Within HSE06 ΔSCF on r²SCAN geometries, F replacing O next to a F interstitial in monoclinic zirconia (P21/c) (charge 0, on the O site with 3 Zr at 2.05 to 2.16 Å, atom: Zr with 6 O at 2.05 to 2.33 Å and 2 F at 2.31 to 2.44 Å, 2.3 Å from the defect) (remark: such values missed their lab check, which had only other elements) is found to have a ΔBE(Zr 3d) vs. defect-free bulk of 0.56 eV.